Calculated properties

r²SCAN+rVV10 predicts that Ti(NMe2)4 (TDMAT) adsorbed on the pristine Cu(100) surface (adsorbed as the whole molecule, 0.99 per square nanometre) has a shortest Ti-Cu bond length between adsorbate and surface of 2.75 Å, a shortest N-Cu bond length between adsorbate and surface of 2.10 Å, a largest change in Ti-N bond length on adsorption of 0.113 Å and a largest change in C-N bond length on adsorption of 0.026 Å.